Simulation summary

According to LAK on r2SCAN geometries, a Ga atom (bonded to 4 O; to 5 O without the defect; 2.23 Å from the defect) at an O vacancy (charge +2; the missing O was bonded to 3 Ga; nearest metals Ga at 1.6 Å, Ga at 2.2 Å, Ga at 2.6 Å, Ga at 3.3 Å and Ga at 3.4 Å) in Ga-Zn-O in the amorphous phase (Ga:Zn at. ratio 5:1) (remark: such values missed their lab check; a learned potential made the glass; includes a lasting rearrangement of the glass) has a nuclear quadrupole coupling constant C_Q of ⁷¹Ga of -19.4 MHz. At the r2SCAN with semicore states level, a Ga atom (bonded to 5 O at 1.85 to 1.99 Å) in In-Ga-O in the amorphous phase (In:Ga at. ratio 1:5) (quenched, defect-free, sample ID 8) (remark: such values missed their lab check; a learned potential made the glass; the sign means little, as η is near 1) shows a nuclear quadrupole coupling constant C_Q of ⁷¹Ga of -19.4 MHz. At the DFT-r2SCAN level, a Ga atom (bonded to 5 O; to 4 O without the defect; 2.43 Å from the defect) at interstitial H (charge +1; as a hydroxyl; nearest metals Ga at 2.3 Å, Ga at 2.4 Å, In at 2.5 Å, Ga at 3.0 Å and In at 3.0 Å) in In-Ga-O in the amorphous phase (In:Ga at. ratio 1:2) (remark: such values missed their lab check; a learned potential made the glass) shows a nuclear quadrupole coupling constant C_Q of ⁷¹Ga of -16.3 MHz and an asymmetry parameter η of the electric field gradient tensor of 0.74. At the LAK on r2SCAN geometries level, a Ga atom (with a share of the trapped electrons; neighbours O at 1.92, 1.97 and 2.11 Å; nearest metal Ga at 2.85 Å; 3.16 Å from the defect) at interstitial H (charge -1; as a hydroxyl; nearest metals Ga at 2.5 Å, Ga at 2.5 Å, Ga at 2.7 Å, Ga at 3.2 Å and Ga at 3.2 Å) in amorphous-phase Ga₂O₃ (remark: such values missed their lab check; a learned potential made the glass; metals trap two of the electrons) shows a nuclear quadrupole coupling constant C_Q of ⁷¹Ga of -34.3 MHz and an asymmetry parameter η of the electric field gradient tensor of 0.58.